| Compound | Space group | Theory | Result | measured |
|---|---|---|---|---|
| trigonal Li2Ge(OH)6 | P-3, trigonal | hybrid DFT (HSE06) | calculated E_g^dir 6.65 eV | - |
| orthorhombic InAs | Pbam, orthorhombic | DFT (r2SCAN) | E_form -0.35 eV atom⁻¹ | InAs (F-43m): formation enthalpy -58.6 kJ/mol (298 K) |
| tetragonal Ti2PdBi | I4/mmm, tetragonal | DFT (r2SCAN) | V/N 22.3 Å3/atom | - |
| orthorhombic PdPtInPb | Cmcm, orthorhombic | DFT (r2SCAN) | V/N 19.7 Å3/atom | - |